reaction Ru(Me-amd)* → Ru* + Me-amd* on Ru/Si-terminated CsCl-type RuSi(110), Me-amd: N,N'-dimethylacetamidinate
functional: optB88-vdW//rev-vdW-DF2
remark: the same calculation in rev-vdW-DF2 missed its lab check
ETS − EIS, with the adsorbed reactant as initial state: 0.66 eV

interstitial H in amorphous In-Ga-Zn oxide (In:Ga:Zn = 3:1:1), 168-atom sample no. 2, Fermi level at the conduction band minimum, against ½H2
functional: HISS
remark: a learned potential made the glass; not checked against measurements; the trap may ionise in a larger cell
formation energy of a hydroxyl with two nearby trapped electrons at the most stable site in charge state -1: 0.48 eV

gas-phase reaction Sc(OMe)3 + NH3 → Sc(NH2)(OMe)2 + MeOH
functional: transition-state theory on PBE0-D3(BJ)
remark: not checked against measurements; the saddle lies below the separated products; the reactants first form a complex; the barrier from the reactants' complex may be much higher
log10 of the pseudo-first-order rate constant in s⁻¹ at 100 Pa of co-reactant and 200 °C: -0.2
log10 of the pseudo-first-order rate constant in s⁻¹ at 100 Pa of co-reactant and 300 °C: 1.2
log10 of the pseudo-first-order rate constant in s⁻¹ at 100 Pa of co-reactant and 400 °C: 2.2

β-phase Si3N4 (0001) surface with areal densities of 6.0 NH2/nm² and 6.0 NH/nm², band of the Si-C stretch of CH2 bonded to C and Si (mixed with the skeletal bend at Si bonded to C, two Cl and N; 2 modes per cell) at the reacting site after the step N-H* + Si(nPr)Cl3 → N-Si(nPr)Cl2* + HCl, computational cell 1.5 nm² in area
functional: rev-vdW-DF2
remark: the product may have lower forms
average bond length for the stretching mode: 1.865 Å

vapor-phase ligand metathesis of ZrF4 with BH3 giving ZrHF3 and BH2F
functional: collision-limit rate theory on PBE0-D3(BJ)//ωB97X-D3(BJ)
remark: not checked against measurements; no saddle was found, and the real rate may be far lower
upper limit to log₁₀ k at 100 °C (high-pressure limit, k in cm³ molecule⁻¹ s⁻¹): -17.7
upper limit to log₁₀ k at 200 °C (high-pressure limit, k in cm³ molecule⁻¹ s⁻¹): -15.6
upper limit to log₁₀ k at 300 °C (high-pressure limit, k in cm³ molecule⁻¹ s⁻¹): -14.3
upper limit to log₁₀ k at 400 °C (high-pressure limit, k in cm³ molecule⁻¹ s⁻¹): -13.3

C (space group Fd-3m), As on C's site, charge +1, no free-carrier scattering
functional: HSE06 (partly with r2SCAN force constants) + T-matrix and Boltzmann transport
remark: the same calculation in r2SCAN missed its lab check on dopants that give free carriers; rough, as it's largely extrapolated to long waves; from a small supercell, whose images affect the defect strongly
phonon heat conductivity for 1 × 10²¹ defects per cubic centimeter at 300 K: 191 W/(m K)

In2O3 in the amorphous state, In atom (neighbours O at 2.04, 2.06, 2.09 and 2.10 Å; nearest metal In at 3.29 Å; 2.84 Å from the defect) at interstitial H (charge +1; as a hydroxyl; nearest metals In at 2.7 Å, In at 2.8 Å, In at 3.1 Å, In at 3.2 Å and In at 3.2 Å)
functional: LAK ΔSCF on r2SCAN geometries
remark: not checked against measurements; a learned potential made the glass; includes a lasting rearrangement of the glass; without the cell's charged background, about 0.2 eV higher per unit of positive charge
EB(In 3d) − ⟨EB(In 3d, defect-free film)⟩: 0.86 eV

Cu(111) (clean surface), ordered monolayer of the phosphonic acid C12H11O3P (R-PO(OH)2 → RPO3H* + ½ H2, R = biphenyl-4-yl), grafting density 4.55 molecules/nm², 2 per simulation cell
functional: optB88-vdW on rev-vdW-DF2 geometries
remark: not checked against measurements
reaction energy per molecule relative to the uncoated surface and gas-phase molecules (negative = favorable): -2.26 eV

Si–O bond cleavage by aqueous OH⁻ in the low-k organosilicate cluster model Si(CH3)(OH)2-OSi(OH)3, 3 additional explicit water molecules, 1 M etchant, associative mechanism
functional: ωB97M-V/SMD//B3LYP-D4
remark: this method missed its lab check
free energy of activation ΔG_act (25 °C, max. rise from reactants or any prior minimum): 58.9 kJ mol⁻¹
log10 of the pseudo-first-order Eyring rate constant per bond in s⁻¹ at 25 °C and 1 mol/L etchant: 2.5
log_10 of the second-order transition-state theory rate constant per bond in M⁻¹ s⁻¹ (25 °C, dilute limit): 6.2

I-transfer step from adsorbed WI2 to the W(110) surface, WI2* → WI* + I*
functional: r2SCAN+rVV10//rev-vdW-DF2
remark: this method puts whole depositions too far uphill; a bond is so stretched that an adsorbate may be little more than its pieces; a pose with a barely broken bond is lower
ΔEr (each adsorbed species calculated separately): 0.20 eV

monoclinic HfO2 (space group P21/c), vacancy of O, charge -2, spin 1, on the O site with 4 Hf at a mean 2.20 Å, about C1 symmetry, nucleus: O with 3 Hf at 2.02 to 2.12 Å, 3.81 Å from the atom with the most spin
functional: HSE06
remark: the ground state is unsure
¹⁷O isotropic hyperfine coupling constant: -4.10 MHz
b(¹⁷O) in A∥ = a + 2b: -1.18 MHz
¹⁷O CQ: 0.97 MHz
quadrupolar asymmetry parameter ηQ: 0.80
local spin population from Voronoi analysis: 0.046 electrons
site-projected net spin of s character (PAW sphere): 0.001 electrons

bare Ru(0001), Si atom (bonded to 2 N and 2 C) of intact adsorbed SiMe2(NMe2)2, coverage 0.99 per nm²
functional: RPBE ΔSCF on r2SCAN+rVV10 geometries
remark: its lab check passed, but had no case like this; the hole is probably overscreened in this small cell
Si 2p3/2 XPS peak position on a Fermi-referenced binding-energy scale calibrated with one measured line: 101.87 eV

bare NiSi(010), in the setting Pnma, whose b is the shortest axis, F atom (bonded to Si of the surface) of reacted SiF4 (split into F3Si (on Si) and F (on Si)), coverage 0.89 per nm²
functional: RPBE ΔSCF on r2SCAN+rVV10 geometries
remark: its lab check passed, but had no case like this; the thin slab distorts; the surface is metastable, as it has a lower form; other products may be lower
F 1s XPS peak position on a Fermi-referenced binding-energy scale calibrated with one measured line: 685.00 eV

gas-phase dissociative electron attachment e⁻ + RhCp(PMe3) → Rh(PMe3)⁻ + Cp
functional: PBE0-D3(BJ)//ωB97X-D3(BJ)
remark: not checked against measurements; a ground state's spin is unsure
Eth (thermochemical, 0 K): 2.72 eV

the reaction 8/3 Ti(CH3)Cl3(g) + 10/3 Al(CH3)3(g) → TiAl2(s) + 5/3 TiCl4(g) + 4/3 Al(CH3)2Cl(g) + 10 CH3(g)
functional: ωB97M-V with measured sublimation enthalpies and rev-vdW-DF2's formation energy of the solid
remark: this method missed its lab check
ΔH_rxn(298 K): 15.70 eV

outward hopping of F at the Al termination of RuAl(100), F areal density 1.4 nm⁻², from the energetically preferred site 2.15–4.3 Å below the surface to that in the top 2.15 Å
functional: rev-vdW-DF2
remark: not checked against measurements; a site at another depth inside the film is more stable; metastable, as a structure with a displaced host atom lies lower
frequency factor at 300 °C: 5.5e+12 s⁻¹